Calculated properties

DFT-PBEsol run on H-passivated Si(100)-2×1 surface made up of H–Si–Si–H dimers, band of the symmetric C-H stretch of CH2 bonded to two C (mixed with the symmetric C-H stretch of CH2 bonded to C and Si; one mode per cell) at the reacting site after the step Si-H* + Si(nPr)Cl3 → Si-Si(nPr)Cl2* + HCl, supercell cross-section 1.2 nm² (remark: the product may have lower forms) finished: average interatomic distance in the bonds that stretch = 1.109 Å
r2SCAN+rVV10 run on alpha-cristobalite SiO2 (101) surface carrying 4.9 × 10¹⁴ single silanols/cm², band of the antisymmetric C-H stretch of CH3 bonded to Si (4 modes per cell) at the reacting site after the step O-H* + SiMe3Cl → O-SiMe2Cl* + CH4, supercell cross-section 1.6 nm² (remark: the product may have lower forms) finished: average interatomic distance in the bonds that stretch = 1.093 Å, Cartesian IFC between the bonded atoms in the bond direction = 30.4 eV/Å²